Simulation summary

With GGA-PBE, we obtain for VFe2Sn (I4/mmm) (+1.5% biaxial strain in the (100) plane, other dimensions held) an average nearest-neighbour interatomic distance of 2.618 Å, a minimum first-shell distance around V of 2.616 Å and a distance from vanadium to the furthest atom in its first coordination sphere of 3.076 Å.